Simulation summary

Compound  Space group  System  Functional  E(ε) − E(0) [meV atom⁻¹]  Mean in-plane normal stress in the tension-positive convention [GPa]
barium tin titanium oxide (Ba2SnTiO6)  Amm2  (001)-plane biaxial strain: -1%  PET-MAD-S 1.6 (machine-learned potential)  2.850  -3.401
ScMg2Se3F  P-6m2  (0001)-plane biaxial strain: +1.5%  rSCAN  4.642  2.712